Task: estimate the r2SCAN on r2SCAN+rVV10 geometries result for intact adsorbed AlCl3 on bare Mo(110) (coverage 0.89 per nm²) (remark: at best metastable, as a reacted form is lower).
Answer: work function (WF) of the surface with the adsorbed species 5.10 eV

Q: What does r2SCAN on r2SCAN+rVV10 geometries give for reacted SiMe2Cl2 (split into C2H6ClSi (on Cu) and Cl (on Cu)) on pristine copper (111) substrate (adsorption density 1.14 nm⁻²) (remark: other products may be lower)?
A: The work function (WF) of the surface with the adsorbed species is 4.53 eV.

Q: What does r2SCAN on r2SCAN+rVV10 geometries give for the adsorbed product of the step W(CO)5* → W(CO)4* + CO* (earlier: W(CO)6 dissociates at its bond to CO) on bare Ru(0001) (coverage 0.99 per nm²) (remark: the product may have lower forms)?
A: The work function (WF) of the surface with the adsorbed species is 5.61 eV.

Task: estimate the r2SCAN on r2SCAN+rVV10 geometries result for intact adsorbed SO2 on pristine iridium (111) substrate (adsorption density 0.98 nm⁻²).
Answer: work function (WF) of the surface with the adsorbed species 6.12 eV

Q: What does r2SCAN on r2SCAN+rVV10 geometries give for intact adsorbed SnCl4 on clean RuAl(110) slab (adsorption density 1.00 nm⁻²) (remark: partly dissociated, with a bond stretched by over 18%; at best metastable, as a reacted form is lower)?
A: The work function (WF) of the surface with the adsorbed species is 5.74 eV.

Task: estimate the r2SCAN on r2SCAN+rVV10 geometries result for reacted Sn(NMe2)4 (split into C2H6NSn (on Si and Ti), 2 × C2H6N (on Ti) and C2H6N (on Si)) on bare C54-TiSi2(001) (coverage 0.64 per nm²) (remark: the thin slab distorts; the surface is metastable, as it has a lower form; other products may be lower).
Answer: work function (WF) of the surface with the adsorbed species 3.29 eV

Q: What does r2SCAN on r2SCAN+rVV10 geometries give for intact adsorbed W(CO)6 on bare TiN(100) (coverage 0.86 per nm²)?
A: The work function (WF) of the surface with the adsorbed species is 3.86 eV.

Task: estimate the r2SCAN on r2SCAN+rVV10 geometries result for adsorbed atomic H on bare NiSi(010), in the setting Pnma, whose b is the shortest axis (coverage 0.89 per nm²) (remark: the thin slab distorts; the surface is metastable, as it has a lower form).
Answer: work function (WF) of the surface with the adsorbed species 4.76 eV

Q: What does r2SCAN on r2SCAN+rVV10 geometries give for reacted SiH3Cl (split into ClSi (on Rh) and 3 × H (on Rh)) on pristine rhodium (111) substrate (adsorption density 1.01 nm⁻²) (remark: other products may be lower)?
A: The work function (WF) of the surface with the adsorbed species is 5.18 eV.

Task: estimate the r2SCAN on r2SCAN+rVV10 geometries result for reacted SiMeCl3 (split into CH3Cl2Si (on Co and Si) and Cl (on Co and Si)) on adsorbate-free (111) surface of CoSi2 with Si/Co/Si as its top three atomic layers (adsorption density 0.91 nm⁻²) (remark: other products may be lower).
Answer: work function (WF) of the surface with the adsorbed species 4.89 eV

Task: estimate the r2SCAN on r2SCAN+rVV10 geometries result for intact adsorbed CoCp(CO)2 on bare NiAl(110) (coverage 1.08 per nm²).
Answer: work function (WF) of the surface with the adsorbed species 4.21 eV

Task: estimate the r2SCAN on r2SCAN+rVV10 geometries result for reacted NH2 (split into NH (on W) and H (on W)) on pristine tungsten (110) substrate (adsorption density 0.88 nm⁻²) (remark: other products may be lower).
Answer: work function (WF) of the surface with the adsorbed species 4.60 eV

Q: What does r2SCAN on r2SCAN+rVV10 geometries give for the adsorbed product of the step Hf(NMe2)4 → Hf(NMe2)3* + NMe2* on pristine aluminum (111) substrate (adsorption density 0.91 nm⁻²) (remark: the product may have lower forms)?
A: The work function (WF) of the surface with the adsorbed species is 3.10 eV.